Relaxed structures from a DFT study of these cases:
- B on Si's site with added H near the interface of HfO2 on Si(001)
- B on Si's site near the interface of HfO2 on Si(001)

They can include metastable forms and reference structures, such as a clean host or a free molecule. Learned potentials proposed many of the starting structures, and made any amorphous part.

A periodic cell (BH4Hf39O90Si103, charge +1), relaxed in r2SCAN:
237
Lattice="10.8885 0 0 0 10.8885 0 -0.3885 -0.5417 31.6355" pbc="T T T"
O 1.3 9.322 0.15
O 1.184 4.124 0.253
Si 7.62 8.354 0.376
Si 0.149 10.47 0.406
Si 5.335 10.681 0.419
Si 2.403 3.055 0.526
Si 10.867 5.168 0.645
Si 7.425 3.156 0.725
Si 5.812 4.953 0.72
Si 2.368 8.197 0.681
Si 1.232 1.296 1.674
Si 9.306 9.457 1.681
Si 6.516 1.309 1.826
Si 9.291 4.002 1.907
Si 3.959 4.085 1.923
Si 6.679 6.771 1.893
Si 3.906 9.474 1.874
Si 1.127 6.722 1.969
Si 7.991 -0.047 3.101
Si 10.71 2.579 3.135
Si 2.535 -0.008 3.174
Si 5.262 8.098 3.224
Si 10.607 8.128 3.192
Si 5.199 2.63 3.273
Si 2.569 5.415 3.272
Si 8.037 5.442 3.286
Si 9.336 1.276 4.53
Si 1.17 3.988 4.527
Si 1.137 9.496 4.514
Si 6.645 9.489 4.523
Si 3.859 1.29 4.626
Si 6.611 4.033 4.565
Si 3.894 6.777 4.622
Si 9.364 6.778 4.648
Si 5.272 -0.072 5.918
Si 10.676 -0.066 5.917
Si 2.502 2.666 5.95
Si 7.985 2.657 5.899
Si 5.249 5.383 5.948
Si 10.737 5.372 5.925
Si 2.497 8.14 5.916
Si 7.965 8.138 5.941
Si 1.141 1.297 7.286
Si 6.621 1.3 7.287
Si 3.876 4.026 7.311
Si 9.346 4.021 7.262
Si 1.181 6.745 7.305
Si 6.611 6.763 7.286
Si 3.889 9.469 7.272
Si 9.329 9.475 7.311
Si 2.525 -0.062 8.619
Si 10.691 2.672 8.641
Si 7.986 5.391 8.609
Si 5.231 8.101 8.643
Si 7.968 -0.057 8.676
Si 5.245 2.65 8.653
Si 2.534 5.394 8.689
Si 10.686 8.099 8.66
Si 3.859 1.281 10.008
Si 9.344 1.323 10.011
Si 1.157 4.012 10.033
Si 6.619 4.051 9.969
Si 9.325 6.722 10.015
Si 3.908 6.753 10.047
Si 1.189 9.463 9.995
Si 6.576 9.457 10.02
Si 10.742 -0.033 11.337
Si 7.976 2.714 11.329
Si 5.192 -0.083 11.386
Si 2.521 2.64 11.394
Si 5.27 5.363 11.383
Si 10.69 5.377 11.396
Si 2.536 8.12 11.391
Si 7.917 8.051 11.358
Si 6.555 1.379 12.619
Si 9.338 9.459 12.569
Si 3.914 3.985 12.737
Si 1.211 6.717 12.735
Si 1.178 1.295 12.803
Si 9.308 4.037 12.766
Si 6.583 6.699 12.809
Si 3.849 9.461 12.83
Si 7.952 -0.017 13.796
Si 10.682 8.134 13.945
Si 5.275 2.662 14.14
Si 10.683 2.687 14.124
Si 2.589 5.324 14.122
Si 2.543 -0.012 14.247
Si 7.962 5.347 14.199
Si 5.168 8.018 14.173
Si 6.634 9.553 15.151
Si 9.206 1.268 15.272
Si 9.419 6.777 15.374
Si 1.121 9.392 15.429
Si 1.119 4.082 15.508
Si 3.987 1.325 15.645
Si 6.596 3.979 15.616
Si 3.871 6.619 15.672
Si 8.075 8.322 16.434
Si 10.317 10.571 16.526
O 1.937 3.164 16.695
Si 0.257 5.903 16.701
Si 1.957 7.586 16.671
Si 5.58 -0.028 16.759
Si 7.701 2.254 16.787
B 3.277 2.917 16.78
Si 5.11 5.077 17.137
O 9.157 9.472 17.195
O 6.686 1.055 17.369
O 6.987 7.576 17.355
O 4.065 3.752 17.576
O 10.581 0.425 17.986
H 8.423 2.807 17.96
O 5.029 9.856 17.96
H 2.128 8.001 18.082
O -0.056 5.475 18.226
O 5.655 5.672 18.565
Hf 5.958 7.987 19.018
Hf 9.186 10.23 19.261
O 7.689 9.002 19.386
Hf 0.882 1.372 19.49
O 1.7 10.338 19.489
O 3.911 7.92 19.578
O 10.58 2.904 19.679
Hf 3.705 10.045 19.672
O 4.359 1.128 19.822
O 8.57 6.182 19.849
O 8.116 0.922 19.909
Hf 10.122 4.91 19.968
O 6.049 3.041 20.077
Hf 4.041 3.245 20.298
O 10.106 8.818 20.305
O 2.559 4.642 20.454
Hf 6.864 4.984 20.484
O 5.49 9.773 20.623
O 8.543 3.817 20.703
O 6.514 7.153 20.747
O 10.545 0.458 20.757
Hf 6.258 0.909 20.768
O 2.146 2.104 20.867
O 4.867 5.092 21.125
Hf 3.362 6.657 21.142
Hf 8.376 7.888 21.179
Hf 9.188 2.052 21.406
O 0.39 5.331 21.52
Hf 0.887 9.592 21.476
O 1.549 7.686 21.575
O 2.958 10.126 21.595
O 7.647 9.917 21.871
O 7.312 1.952 22.205
O 4.081 2.893 22.273
Hf 1.688 3.874 22.251
O 4.43 7.719 22.344
O 9.168 6.397 22.404
O -0.193 2.862 22.504
O 6.945 4.957 22.531
O 5.248 0.485 22.633
Hf 3.21 0.854 22.782
Hf 5.721 9.147 22.77
O 3.053 5.467 22.936
O 10.232 8.788 22.855
Hf 0.184 6.803 23.008
O 1.118 -0.18 23.215
O 7.448 7.998 23.242
Hf 5.046 4.573 23.271
O 9.268 0.799 23.363
O 2.043 2.302 23.601
Hf 8.647 9.793 23.722
O 0.881 5.076 24.049
Hf 7.879 6.045 24.033
Hf 0.23 1.527 24.071
Hf 6.787 1.518 24.125
O 1.66 7.768 24.34
O 5.996 3.279 24.448
O 6.708 10.385 24.413
O 3.324 -0.224 24.497
O 5.765 6.036 24.522
O 9.959 6.693 24.837
O 4.998 8.631 24.767
Hf 2.637 6.031 24.965
O 3.689 4.281 25.101
O 8.579 4.452 25.22
Hf 1.668 9.595 25.299
O 0.298 2.9 25.525
O 5.144 1.351 25.605
O 8.885 9.646 25.705
O 0.74 0.436 25.763
O 8.026 1.542 25.756
Hf 10.551 4.838 25.776
O 7.684 7.083 25.846
Hf 4.793 10.295 25.933
Hf 5.708 7.291 26.115
Hf 4.427 3.033 26.418
O 3.692 6.875 26.488
O 1.441 5.708 26.556
Hf 9.438 7.8 26.588
O 0.371 8.747 26.726
O 3.06 9.527 26.795
Hf 7.837 3.313 26.862
O 5.984 4.222 26.908
O 6.249 9.223 27.06
Hf 8.041 -0.12 27.328
O 2.548 2.718 27.337
O 9.82 3.414 27.348
Hf 0.516 1.856 27.355
O 9.921 6.021 27.514
O 9.848 0.531 27.86
O 4.521 0.329 27.962
O 7.115 1.708 28.012
Hf 2.404 6.712 28.15
O 6.157 6.754 28.116
O 8.931 8.934 28.219
O 1.458 0.253 28.541
O 7.868 4.331 28.747
O 3.727 5.3 28.662
Hf -0.048 9.758 28.712
O 4.773 2.962 28.759
Hf 5.903 4.91 28.898
Hf 3.138 9.967 28.852
Hf 10.144 4.653 29.026
O 1.647 8.502 29.011
O 0.573 3.003 29.081
O 6.953 -0.437 29.205
Hf 2.55 3.64 29.158
O 1.252 5.397 29.185
O 4.342 8.397 29.184
Hf 6.34 8.491 29.202
Hf 5.671 1.181 29.296
O 7.469 7.337 30.478
O 10.22 10.274 30.524
O 4.405 -0.076 30.621
O 2.796 2.426 30.731
O 5.357 4.856 30.799
H 7.234 2.28 30.871
O 9.791 5.129 30.909
H 2.634 6.982 31.157
O 6.056 8.985 31.548

A periodic cell (BH4Hf39O90Si103, charge +1), relaxed in r2SCAN:
237
Lattice="10.8885 0 0 0 10.8885 0 -0.3885 -0.5417 31.6355" pbc="T T T"
O 1.327 9.331 0.162
O 1.194 4.13 0.274
Si 7.638 8.367 0.376
Si 0.163 10.466 0.402
Si 5.36 10.698 0.422
Si 2.412 3.058 0.532
Si 10.873 5.172 0.65
Si 7.449 3.161 0.729
Si 5.833 4.956 0.719
Si 2.393 8.201 0.681
Si 1.242 1.298 1.673
Si 9.326 9.46 1.688
Si 6.538 1.32 1.837
Si 9.307 4.006 1.92
Si 3.979 4.087 1.923
Si 6.698 6.777 1.89
Si 3.93 9.482 1.871
Si 1.144 6.728 1.966
Si 8.014 -0.039 3.105
Si 10.73 2.583 3.14
Si 2.553 -0.005 3.169
Si 5.283 8.104 3.222
Si 10.628 8.132 3.194
Si 5.22 2.638 3.278
Si 2.589 5.421 3.268
Si 8.052 5.451 3.289
Si 9.357 1.282 4.535
Si 1.194 3.994 4.527
Si 1.157 9.502 4.513
Si 6.666 9.496 4.521
Si 3.876 1.293 4.621
Si 6.629 4.042 4.569
Si 3.913 6.784 4.618
Si 9.384 6.783 4.648
Si 5.291 -0.064 5.914
Si 10.699 -0.06 5.919
Si 2.527 2.67 5.949
Si 8.006 2.667 5.902
Si 5.268 5.393 5.949
Si 10.758 5.377 5.923
Si 2.517 8.146 5.915
Si 7.987 8.147 5.939
Si 1.162 1.306 7.284
Si 6.641 1.308 7.283
Si 3.904 4.028 7.311
Si 9.369 4.03 7.263
Si 1.201 6.749 7.302
Si 6.635 6.772 7.283
Si 3.908 9.478 7.266
Si 9.351 9.479 7.31
Si 2.546 -0.05 8.616
Si 10.71 2.677 8.644
Si 8.015 5.408 8.613
Si 5.25 8.11 8.636
Si 7.989 -0.049 8.672
Si 5.283 2.665 8.661
Si 2.549 5.386 8.682
Si 10.706 8.102 8.662
Si 3.88 1.301 9.997
Si 9.361 1.327 10.01
Si 1.168 4.019 10.039
Si 6.671 4.061 9.98
Si 3.935 6.741 10.022
Si 9.352 6.73 10.029
Si 1.206 9.473 9.985
Si 6.6 9.462 10.01
Si -0.138 -0.031 11.338
Si 5.219 -0.06 11.368
Si 2.538 2.648 11.396
Si 8.036 2.736 11.361
Si 5.304 5.374 11.375
Si 10.709 5.378 11.425
Si 2.547 8.099 11.351
Si 7.937 8.066 11.369
Si 6.589 1.391 12.603
Si 9.355 9.464 12.589
Si 3.934 4.008 12.714
Si 1.243 6.721 12.737
Si 3.894 9.421 12.744
Si 1.186 1.298 12.793
Si 6.625 6.694 12.812
Si 9.387 4.025 12.85
Si 7.996 0.038 13.821
Si 10.684 8.108 13.962
Si 5.266 2.674 14.136
Si 2.656 5.373 14.125
Si 5.21 8.056 14.147
Si 2.517 -0.116 14.154
Si -0.071 2.702 14.246
Si 7.961 5.326 14.243
Si 6.653 9.595 15.128
Si 9.234 1.318 15.32
Si 4.028 1.143 15.405
Si 9.449 6.735 15.406
Si 1.098 9.384 15.441
Si 1.451 4.007 15.613
Si 3.906 6.718 15.647
Si 6.531 3.99 15.661
Si 8.098 8.338 16.474
Si 10.316 10.596 16.565
Si 0.35 5.835 16.728
Si 1.977 7.608 16.681
Si 5.552 -0.021 16.798
Si 7.677 2.288 16.816
Si 5.045 5.193 17.139
O 9.167 9.477 17.201
O 6.64 1.084 17.348
B 2.694 3.385 17.272
O 6.96 7.625 17.331
O 3.854 4.073 17.634
O 10.577 0.426 18.017
H 8.38 2.828 18.003
O 5.003 9.862 17.958
H 2.166 8.035 18.084
O 2.261 2.486 18.175
O -0.014 5.4 18.232
O 5.676 5.747 18.541
Hf 5.965 7.996 19.058
Hf 9.222 10.248 19.32
Hf 1.01 1.442 19.428
O 7.716 8.982 19.389
O 1.684 10.343 19.508
O 3.905 7.904 19.581
Hf 3.674 10.017 19.715
O 10.567 2.851 19.776
O 8.567 6.153 19.833
O 8.078 0.914 19.882
O 4.329 1.084 19.877
O 5.982 3.029 20.028
Hf 10.104 4.871 19.99
Hf 3.951 3.198 20.24
O 10.116 8.761 20.305
O 2.49 4.59 20.49
Hf 6.835 4.96 20.468
O 5.499 9.744 20.613
O 8.509 3.785 20.68
O 10.502 0.405 20.76
Hf 6.239 0.918 20.77
O 6.518 7.132 20.757
O 2.101 2.006 21.035
O 4.823 5.071 21.076
Hf 3.334 6.637 21.152
Hf 8.385 7.87 21.179
Hf 9.215 2.013 21.392
O 0.354 5.303 21.545
Hf 0.856 9.609 21.475
O 1.527 7.673 21.576
O 2.947 10.091 21.623
O 7.654 9.898 21.868
O 7.308 1.946 22.188
O 4.061 2.885 22.254
Hf 1.662 3.838 22.291
O 4.423 7.697 22.332
O 9.147 6.372 22.407
O 6.912 4.949 22.509
O 5.237 0.474 22.633
O -0.218 2.848 22.553
Hf 3.192 0.875 22.763
Hf 5.711 9.132 22.76
O 3.04 5.456 22.941
O 10.205 8.766 22.855
Hf 0.17 6.793 23.006
O 1.09 -0.205 23.244
Hf 5.023 4.549 23.244
O 7.429 7.983 23.247
O 9.24 0.787 23.383
O 2.042 2.287 23.674
Hf 8.633 9.777 23.722
Hf 7.851 6.029 24.024
Hf 0.213 1.506 24.094
Hf 6.788 1.508 24.105
O 0.869 5.064 24.062
O 1.646 7.753 24.347
O 5.989 3.266 24.422
O 6.691 10.374 24.413
O 3.306 -0.234 24.499
O 5.742 6.017 24.515
O 9.941 6.679 24.838
O 4.981 8.615 24.756
Hf 2.625 6.016 24.962
O 3.675 4.264 25.097
O 8.558 4.439 25.217
Hf 1.663 9.592 25.283
O 0.268 2.884 25.545
O 5.138 1.346 25.596
O 8.875 9.635 25.708
O 0.727 0.418 25.79
O 8.01 1.532 25.76
Hf 10.528 4.825 25.775
O 7.663 7.064 25.845
Hf 4.786 10.289 25.91
Hf 5.688 7.277 26.104
Hf 4.4 3.013 26.411
O 3.673 6.856 26.494
O 1.422 5.685 26.556
Hf 9.419 7.789 26.58
O 0.359 8.727 26.738
O 3.059 9.508 26.794
Hf 7.813 3.305 26.854
O 5.955 4.208 26.901
O 6.24 9.217 27.051
Hf 8.024 -0.12 27.319
O 2.525 2.711 27.344
Hf 0.495 1.844 27.367
O 9.79 3.4 27.361
O 9.903 6.009 27.514
O 4.505 0.335 27.948
O 9.832 0.515 27.871
O 7.103 1.711 28.014
Hf 2.356 6.689 28.134
O 6.135 6.747 28.113
O 8.907 8.917 28.221
O 1.446 0.238 28.553
O 7.841 4.334 28.747
O 3.695 5.303 28.681
Hf -0.058 9.739 28.697
O 4.749 2.964 28.765
Hf 3.134 9.949 28.826
Hf 5.875 4.905 28.886
Hf 10.108 4.641 29.025
O 1.651 8.483 29.011
O 0.548 2.993 29.094
O 6.946 -0.432 29.197
Hf 2.526 3.634 29.158
O 1.218 5.385 29.189
O 4.383 8.443 29.234
Hf 6.369 8.49 29.183
Hf 5.649 1.179 29.283
O 7.489 7.347 30.485
O 10.217 10.246 30.524
O 4.428 -0.038 30.646
O 2.791 2.427 30.736
O 5.364 4.857 30.802
H 7.27 2.28 30.884
O 9.778 5.116 30.921
H 2.656 6.982 31.16
O 6.089 9.008 31.573

A periodic cell (BH4Hf39O90Si103, net moment 1 μB), relaxed in r2SCAN:
237
Lattice="10.8885 0 0 0 10.8885 0 -0.3885 -0.5417 31.6355" pbc="T T T"
O 1.31 9.314 0.161
O 1.174 4.117 0.288
Si 7.629 8.372 0.378
Si 0.157 10.462 0.389
Si 5.357 10.708 0.422
Si 2.405 3.059 0.529
Si 10.863 5.173 0.65
Si 7.436 3.162 0.736
Si 5.823 4.96 0.715
Si 2.385 8.196 0.683
Si 1.232 1.293 1.667
Si 9.319 9.462 1.686
Si 6.526 1.323 1.848
Si 9.291 4.011 1.922
Si 3.968 4.089 1.923
Si 6.685 6.779 1.892
Si 3.919 9.486 1.867
Si 1.134 6.725 1.971
Si 8 -0.043 3.108
Si 10.713 2.578 3.135
Si 2.535 -0.009 3.17
Si 5.264 8.103 3.221
Si 10.613 8.13 3.196
Si 5.202 2.639 3.284
Si 2.574 5.415 3.273
Si 8.033 5.449 3.294
Si 9.341 1.28 4.536
Si 1.172 3.987 4.525
Si 1.139 9.498 4.517
Si 6.647 9.491 4.523
Si 3.854 1.291 4.623
Si 6.61 4.041 4.576
Si 3.896 6.781 4.621
Si 9.365 6.782 4.651
Si 5.267 -0.071 5.916
Si 10.677 -0.066 5.926
Si 7.984 2.659 5.906
Si 10.735 5.368 5.924
Si 2.496 8.139 5.921
Si 7.963 8.14 5.945
Si 2.499 2.662 5.954
Si 5.246 5.389 5.958
Si 1.136 1.299 7.295
Si 6.615 1.299 7.285
Si 3.871 4.022 7.311
Si 9.345 4.021 7.266
Si 1.177 6.74 7.303
Si 6.61 6.768 7.294
Si 3.886 9.472 7.272
Si 9.325 9.475 7.315
Si 2.521 -0.062 8.629
Si 7.987 5.393 8.62
Si 7.955 -0.06 8.681
Si 5.242 2.65 8.661
Si 10.678 2.669 8.657
Si 2.522 5.381 8.693
Si 5.224 8.105 8.652
Si 10.68 8.091 8.664
Si 3.855 1.283 10.014
Si 9.32 1.32 10.018
Si 1.143 4.009 10.045
Si 6.619 4.051 9.971
Si 3.9 6.74 10.036
Si 9.324 6.721 10.03
Si 1.181 9.455 9.99
Si 6.568 9.459 10.03
Si 10.719 -0.05 11.332
Si 5.186 -0.079 11.408
Si 2.509 2.635 11.409
Si 7.959 2.714 11.358
Si 5.268 5.364 11.386
Si 10.68 5.373 11.431
Si 7.904 8.047 11.378
Si 2.521 8.095 11.383
Si 9.324 9.451 12.585
Si 6.516 1.408 12.653
Si 3.905 3.999 12.728
Si 1.151 1.269 12.785
Si 9.297 4.027 12.799
Si 1.218 6.708 12.76
Si 6.579 6.689 12.825
Si 3.845 9.418 12.802
Si 7.947 0.008 13.81
Si 10.654 8.105 13.977
Si 10.712 2.69 14.144
Si 2.511 -0.084 14.193
Si 5.202 2.677 14.189
Si 2.624 5.339 14.155
Si 7.921 5.323 14.25
Si 5.161 8.009 14.2
Si 6.606 9.584 15.13
Si 9.204 1.291 15.288
Si 9.425 6.716 15.411
Si 1.093 9.371 15.445
Si 1.314 3.937 15.517
Si 3.821 1.331 15.583
Si 6.506 4.002 15.684
Si 3.9 6.616 15.74
Si 8.08 8.352 16.431
B 2.411 2.492 16.626
Si 10.298 10.58 16.558
Si 5.481 0.006 16.744
Si 0.326 5.769 16.695
Si 1.943 7.555 16.676
Si 7.657 2.27 16.786
O 9.142 9.475 17.177
O 6.603 1.088 17.31
O 6.917 7.715 17.306
Si 5.102 5.105 17.356
O 2.01 2.111 17.821
O 4.971 9.894 17.941
O 10.533 0.402 18.017
H 8.374 2.793 17.973
O 4.142 4 18.053
H 2.075 7.958 18.096
O -0.035 5.377 18.211
O 5.879 5.842 18.611
Hf 5.995 8.025 19.075
Hf 9.211 10.259 19.324
Hf 0.982 1.412 19.414
O 7.744 8.977 19.398
O 1.689 10.318 19.514
O 3.928 7.944 19.58
Hf 3.701 10.072 19.687
O 4.34 1.159 19.835
O 10.563 2.857 19.756
O 8.078 0.939 19.886
O 8.615 6.195 19.857
Hf 10.135 4.88 19.986
O 6.05 3.075 20.097
Hf 4.011 3.317 20.054
O 10.155 8.779 20.278
O 2.52 4.653 20.474
Hf 6.885 5.027 20.489
O 5.519 9.812 20.603
O 8.54 3.822 20.694
O 10.505 0.41 20.766
Hf 6.24 1.027 20.755
O 6.558 7.207 20.826
O 2.126 2.073 20.936
O 4.855 5.13 21.047
Hf 3.353 6.669 21.133
Hf 8.453 7.889 21.201
Hf 9.24 2.043 21.384
O 0.388 5.306 21.543
Hf 0.878 9.611 21.459
O 1.543 7.687 21.577
O 2.958 10.157 21.61
O 7.715 9.88 21.863
O 7.348 1.985 22.198
O 4.053 2.942 22.227
Hf 1.733 3.841 22.245
O 4.424 7.747 22.325
O 9.165 6.349 22.427
O -0.174 2.849 22.532
O 6.921 4.959 22.529
O 5.283 0.529 22.62
Hf 3.259 0.935 22.711
Hf 5.763 9.136 22.711
O 10.191 8.738 22.817
O 3.067 5.488 22.93
Hf 0.191 6.784 23.001
Hf 5.024 4.542 23.211
O 1.059 -0.25 23.275
O 7.463 7.992 23.287
O 9.251 0.812 23.399
O 2.063 2.278 23.639
Hf 8.662 9.79 23.719
Hf 7.858 6.035 24.031
Hf 0.24 1.512 24.075
Hf 6.827 1.526 24.1
O 0.899 5.071 24.063
O 1.659 7.76 24.342
O 5.983 3.269 24.428
O 6.716 10.393 24.386
O 3.334 -0.203 24.463
O 5.743 6.021 24.519
O 5.014 8.627 24.738
O 9.965 6.684 24.844
Hf 2.648 6.028 24.946
O 3.676 4.266 25.079
O 8.579 4.44 25.223
Hf 1.686 9.62 25.235
O 0.286 2.891 25.532
O 5.179 1.348 25.601
O 8.882 9.639 25.711
O 0.765 0.44 25.791
O 8.029 1.538 25.776
Hf 10.553 4.833 25.764
O 7.681 7.052 25.869
Hf 4.808 10.296 25.874
Hf 5.702 7.287 26.085
Hf 4.431 3.025 26.377
O 3.69 6.87 26.489
O 1.446 5.687 26.553
Hf 9.44 7.795 26.572
O 0.374 8.752 26.721
O 3.082 9.526 26.765
Hf 7.839 3.312 26.859
O 5.977 4.208 26.905
O 6.26 9.231 27.046
Hf 8.041 -0.113 27.319
O 2.553 2.715 27.33
Hf 0.519 1.854 27.351
O 9.818 3.408 27.361
O 9.936 6.02 27.519
O 4.529 0.344 27.939
O 9.856 0.522 27.861
O 7.133 1.722 28.033
Hf 2.372 6.691 28.119
O 6.141 6.753 28.108
O 8.928 8.922 28.22
O 1.468 0.247 28.552
O 7.862 4.347 28.749
O 3.716 5.31 28.671
Hf -0.037 9.745 28.675
O 4.767 2.971 28.777
Hf 3.151 9.956 28.785
Hf 5.893 4.912 28.882
Hf 10.14 4.649 29.019
O 1.671 8.485 28.993
O 0.579 2.999 29.088
Hf 2.557 3.636 29.143
O 6.964 -0.43 29.202
O 1.246 5.388 29.195
O 4.401 8.461 29.237
Hf 6.382 8.496 29.165
Hf 5.664 1.183 29.276
O 7.483 7.353 30.489
O 10.227 10.246 30.511
O 4.442 -0.019 30.65
O 2.793 2.442 30.741
O 5.367 4.866 30.801
H 7.272 2.279 30.897
O 9.785 5.122 30.917
H 2.651 6.971 31.168
O 6.088 9.017 31.593

A periodic cell (BH4Hf39O90Si103, charge -1), relaxed in r2SCAN:
237
Lattice="10.8885 0 0 0 10.8885 0 -0.3885 -0.5417 31.6355" pbc="T T T"
O 1.256 9.296 0.154
O 1.145 4.104 0.268
Si 7.599 8.351 0.371
Si 0.122 10.463 0.389
Si 5.317 10.68 0.409
Si 2.38 3.051 0.522
Si 10.841 5.165 0.645
Si 7.396 3.15 0.728
Si 5.786 4.951 0.722
Si 2.34 8.186 0.676
Si 1.203 1.287 1.661
Si 9.278 9.454 1.672
Si 6.485 1.302 1.824
Si 9.259 4 1.902
Si 3.928 4.081 1.92
Si 6.651 6.769 1.889
Si 3.876 9.473 1.857
Si 1.1 6.713 1.969
Si 10.675 2.567 3.12
Si 7.954 10.829 3.093
Si 2.498 -0.021 3.161
Si 5.223 8.091 3.21
Si 10.568 8.116 3.18
Si 5.16 2.617 3.263
Si 2.532 5.402 3.268
Si 7.998 5.433 3.281
Si 9.295 1.267 4.514
Si 1.128 3.976 4.517
Si 1.093 9.485 4.497
Si 6.602 9.479 4.512
Si 3.815 1.279 4.612
Si 6.566 4.021 4.55
Si 3.851 6.77 4.605
Si 9.323 6.769 4.639
Si 5.222 -0.084 5.904
Si 10.627 -0.082 5.898
Si 2.455 2.649 5.938
Si 7.936 2.642 5.881
Si 5.195 5.366 5.924
Si 10.689 5.356 5.912
Si 2.445 8.125 5.896
Si 7.915 8.122 5.929
Si 9.291 4.003 7.243
Si 3.83 9.454 7.247
Si 1.084 1.282 7.266
Si 6.569 1.289 7.269
Si 3.825 4.015 7.296
Si 1.129 6.734 7.287
Si 6.551 6.738 7.259
Si 9.277 9.464 7.295
Si 2.462 -0.08 8.593
Si 5.197 2.643 8.636
Si 10.623 2.644 8.622
Si 7.922 5.369 8.584
Si 5.162 8.071 8.605
Si 10.629 8.083 8.642
Si 7.909 -0.073 8.657
Si 2.468 5.373 8.67
Si 3.794 1.274 9.965
Si 9.277 1.303 10.006
Si 1.074 3.995 10.005
Si 6.58 4.028 9.967
Si 3.842 6.731 10.021
Si 9.25 6.707 9.982
Si 6.507 9.422 9.969
Si 1.123 9.455 9.978
Si 5.126 -0.112 11.309
Si 10.669 -0.056 11.336
Si 2.438 2.618 11.346
Si 7.844 8.035 11.324
Si 7.928 2.688 11.353
Si 5.214 5.348 11.351
Si 10.579 5.345 11.364
Si 2.461 8.096 11.36
Si 6.482 1.306 12.573
Si 9.247 9.432 12.564
Si 3.844 3.958 12.66
Si 1.093 6.696 12.669
Si 1.097 1.295 12.783
Si 9.257 4.015 12.819
Si 6.528 6.687 12.782
Si 3.778 9.467 12.758
Si 7.895 -0.031 13.818
Si 10.552 8.065 13.934
Si 5.135 2.542 14.029
Si 2.477 5.304 13.988
Si 5.133 8.076 14.089
Si 2.47 -0.035 14.185
Si -0.172 2.728 14.193
Si 7.839 5.315 14.225
Si 6.583 9.542 15.199
Si 9.15 1.311 15.267
Si 0.964 9.431 15.335
Si 9.364 6.684 15.438
Si 3.625 6.791 15.406
Si 6.373 3.873 15.498
Si 3.759 1.391 15.618
Si 1.408 3.93 15.596
Si 10.244 -0.276 16.519
Si 8.046 8.296 16.51
O 4.287 5.939 16.647
Si 1.814 7.673 16.567
Si 5.436 0.048 16.713
Si 7.579 2.293 16.708
Si 0.333 5.78 16.661
B 2.904 2.934 16.797
Si 4.502 4.325 16.959
O 9.126 9.488 17.224
O 6.567 1.111 17.312
O 6.978 7.604 17.515
H 8.262 2.914 17.878
H 2.22 8.042 17.946
O 10.654 0.427 17.964
O 4.988 9.955 17.982
O 2.505 2.47 18.157
O 0.044 5.413 18.215
O 4.903 4.267 18.53
Hf 6.01 8.263 19.124
Hf 1.183 1.495 19.318
Hf 9.362 10.293 19.32
O 7.796 9.095 19.534
O 1.756 10.365 19.496
O 3.968 7.956 19.587
O -0.205 2.823 19.732
Hf 3.723 10.101 19.72
O 8.203 0.931 19.926
O 8.732 6.102 19.885
O 4.444 1.111 19.989
Hf 10.291 4.816 19.972
Hf 4.092 3.244 20.111
O 10.187 8.743 20.307
O 6.149 2.953 20.378
O 2.606 4.619 20.508
O 6.601 7.001 20.517
Hf 6.975 4.854 20.6
O 8.689 3.771 20.75
O 5.553 9.761 20.658
O 10.612 0.386 20.752
Hf 6.39 0.921 20.892
O 2.164 2.008 21.019
O 4.949 5.106 21.12
Hf 3.444 6.654 21.127
Hf 8.484 7.754 21.066
Hf 9.365 1.985 21.43
Hf 0.941 9.638 21.486
O 0.472 5.31 21.559
O 1.621 7.697 21.583
O 3.019 10.117 21.643
O 7.564 10.154 22.024
O 7.504 1.965 22.32
O 4.038 2.988 22.291
Hf 1.826 3.842 22.294
O 4.577 7.703 22.294
O 9.24 6.385 22.442
O -0.07 2.851 22.556
O 7.023 4.931 22.576
O 5.305 0.578 22.712
Hf 3.271 0.952 22.721
Hf 5.737 9.202 22.829
O 10.282 8.791 22.859
O 3.121 5.534 22.96
Hf 0.27 6.809 22.992
O 7.467 8.008 23.11
Hf 5.063 4.576 23.248
O 1.186 -0.197 23.276
O 9.434 0.74 23.389
O 2.146 2.294 23.728
Hf 8.694 9.793 23.683
Hf 7.938 6.085 24.041
Hf 0.319 1.529 24.116
Hf 6.81 1.529 24.148
O 0.949 5.096 24.087
O 1.716 7.787 24.351
O 3.409 -0.228 24.48
O 5.995 3.28 24.467
O 5.836 6.032 24.532
O 6.707 10.395 24.546
O 10.02 6.711 24.845
O 5.022 8.602 24.778
Hf 2.677 6.062 24.978
O 3.724 4.317 25.1
Hf 1.745 9.643 25.248
O 8.61 4.495 25.253
O 0.32 2.924 25.561
O 5.174 1.373 25.664
O 8.937 9.683 25.69
O 0.841 0.467 25.824
O 8.084 1.575 25.762
Hf -0.292 4.868 25.784
O 7.732 7.173 25.803
Hf 4.848 10.307 25.923
Hf 5.749 7.279 26.113
Hf 4.457 3.063 26.404
O 3.736 6.883 26.515
O 1.477 5.736 26.587
Hf 9.506 7.841 26.562
O 0.417 8.788 26.724
O 3.102 9.534 26.795
Hf 7.875 3.328 26.865
O 6.017 4.234 26.925
O 6.274 9.207 27.09
Hf 8.077 -0.114 27.299
Hf 0.547 1.882 27.372
O 2.584 2.745 27.351
O 9.847 3.442 27.376
O 9.95 6.056 27.525
O 9.878 0.554 27.857
O 4.563 0.326 27.968
O 7.152 1.712 28.015
O 6.202 6.747 28.116
Hf 2.448 6.737 28.162
O 8.972 8.957 28.202
O 1.492 0.276 28.577
O 3.763 5.314 28.675
Hf -0.016 9.775 28.691
O 4.808 2.971 28.788
O 7.894 4.339 28.771
Hf 3.16 9.977 28.822
Hf 5.938 4.911 28.91
Hf 10.181 4.688 29.026
O 1.667 8.517 29.022
O 0.609 3.035 29.097
O 6.985 -0.439 29.216
Hf 2.588 3.661 29.163
O 1.291 5.423 29.212
O 4.349 8.384 29.189
Hf 6.344 8.498 29.181
Hf 5.71 1.18 29.287
O 7.463 7.338 30.479
O 10.214 10.275 30.51
O 4.412 -0.07 30.616
O 2.794 2.441 30.744
O 5.351 4.866 30.809
H 7.224 2.28 30.88
O 9.786 5.147 30.912
H 2.609 6.967 31.159
O 6.04 8.982 31.561
